Al$_{3}$InS$_{4}$Se$_{2}$ (Cm, #8)
functional: PBEsol
remark: doubtful
hole effective mass (harmonic mean over directions): 0.765 m0

Cs$_{2}$I$_{5}$Cl (R-3m, #166)
functional: LDA
remark: doubtful
hole effective mass (harmonic mean over directions): 1.046 m0

InSb$_{2}$Se (P-1, #2)
functional: MVS
hole effective mass (harmonic mean over directions): 0.352 m0

LiTaOsPb (F-43m, #216)
functional: PBEsol
hole effective mass (harmonic mean over directions): 0.479 m0
modulus of rigidity (Hill average): 64.31 GPa
Hill-averaged Young's modulus: 172.0 GPa
elastic stiffness c11: 234.6 GPa
elastic stiffness c12: 146.7 GPa

Rb2YBiTe4 (P2/m)
functional: v2-sregTM
remark: doubtful
hole effective mass (harmonic mean over directions): 0.635 m0

SrPb$_{2}$O$_{2}$Cl$_{2}$ (C2/m, #12)
functional: r²SCAN+rVV10
remark: doubtful
hole effective mass (harmonic mean over directions): 2.609 m0

SrCa$_{3}$S$_{4}$ (R-3m, #166)
functional: LDA
hole effective mass (harmonic mean over directions): 0.449 m0

CsRb$_{2}$InCl$_{4}$ (P2/m, #10)
functional: HSE06
remark: doubtful
hole effective mass (harmonic mean over directions): 2.488 m0

Na$_{2}$BiInS$_{4}$ (P2/m, #10)
functional: PBEsol
hole effective mass (harmonic mean over directions): 0.818 m0
modulus of rigidity (Hill average): 27.63 GPa
Hill-averaged Young's modulus: 69.18 GPa
Hill-averaged Poisson ratio: 0.252
polycrystalline P-wave velocity: 4.227 km s⁻¹

Ga$_{5}$BN$_{6}$ (P3m1, #156)
functional: r²SCAN+SOC
hole effective mass (harmonic mean over directions): 0.521 m0

Mg$_{2}$Au$_{4}$Se$_{3}$S$_{5}$ (P1, #1)
functional: WC
remark: doubtful
hole effective mass (harmonic mean over directions): 1.090 m0

In2Ga2SSe3 (Cm)
functional: r²SCAN+D3(BJ)-ATM+SOC
hole effective mass (harmonic mean over directions): 0.312 m0

RbMg4Bi3 (P4/mmm)
functional: TASK
hole effective mass (harmonic mean over directions): 0.515 m0

La$_{2}$Br$_{4}$ICl (Amm2, #38)
functional: HISS
remark: doubtful
hole effective mass (harmonic mean over directions): 1.277 m0

NaSrBi (F-43m, #216)
functional: LDA
remark: doubtful
hole effective mass (harmonic mean over directions): 2.944 m0

Ga$_{6}$AlN$_{7}$ (I-4m2, #119)
functional: r2SCAN
hole effective mass (harmonic mean over directions): 0.487 m0